First-principles data

Task: estimate the hybrid DFT (HSE06) result for bismuth copper oxysulfide (space group P4/nmm).
Answer: magnetization M 0.0 μ_B/atom

Q: What does DFT (r2SCAN) give for InIrO₄ (space group Cmmm)?
A: The bulk modulus K is 206 GPa.

Q: What does DFT (r2SCAN) give for La₃NiSi₃ (space group Imm2)?
A: The G is 34 GPa and the elastic modulus (E) is 88 GPa.

Q: What does the study of doping limits (r2SCAN, against HSE06's band edges) give for BaSiP2 (space group C2/c)?
A: The n-type doping limit below the conduction band minimum is -0.33 eV and the E_pin(p-type) − E_VBM is 0.10 eV.

Task: estimate the r2SCAN+rVV10 result for alpha-germanium telluride(123̄2) surface.
Answer: surface energy per unit area 0.5 J/m^2

Task: estimate the r2SCAN+rVV10 result for MnMo₃Sb₄O₄F₃₆ (space group P1).
Answer: G 10 GPa and elastic modulus (E) 26 GPa

Q: What does DFT (r2SCAN) give for Hf₃NiC (space group Cmcm)?
A: The bulk modulus K is 167 GPa.

Task: estimate the hybrid DFT (HSE06) result for Ca₃Ga₃N₅ (space group P1̄).
Answer: calculated electronic band gap 2.9 eV

Task: estimate the r2SCAN+rVV10 result for Ag8Hg3Sn4WSe16 (space group P1).
Answer: magnetization M 0.0 μ_B/atom

Task: estimate the DFT (r2SCAN) result for the (013) surface of WIr2 (space group Immm).
Answer: electron work function 5.2 eV

Q: What does DFT (r2SCAN) give for Hf₃C₂Sb (space group P6₃/mmc)?
A: The G is 93 GPa and the elastic modulus (E) is 237 GPa.

Task: estimate the DFT (r2SCAN) result for Ni₇PtSi₈(1̄11) surface (space group P1̄) (treated as non-magnetic).
Answer: surface energy per unit area 1.7 J/m^2